Computed values

Task: estimate the PBEsol ΔSCF on r2SCAN+rVV10 geometries result for a surface Co atom (bonded to 7 Si, and to In of the adsorbate; 0.6 Å below the adsorbate-free surface's top heavy atom) beside reacted InCl3 (split into Cl2In (on Co and Si) and Cl (on Co and Si)) on clean Si-Co-Si trilayer-terminated CoSi$_{2}$(111) (adsorbate coverage of 0.91 per nm²) (remark: its lab check passed, but had no case like this; its calibration, in a metal, may not carry over; other products may be lower).
Answer: binding energy of the Co 2p3/2 photoemission line (zero at the Fermi level, calibrated using one measured line) 778.45 eV

Task: estimate the r2SCAN ΔSCF on r2SCAN+rVV10 geometries result for a surface Co atom (bonded to H and 9 Co; level with the adsorbate-free surface's top heavy atom; one of 2 alike) beside reacted PH3 (split into PH2 (on Co) and H (on Co)) on clean Co(0001) (adsorbate coverage of 1.19 per nm²) (remark: its lab check passed, but had no case like this; its calibration, in a metal, may not carry over; other products may be lower; about the mean of a spin-split line).
Answer: binding energy of the Co 2p3/2 photoemission line (zero at the Fermi level, calibrated using one measured line) 778.38 eV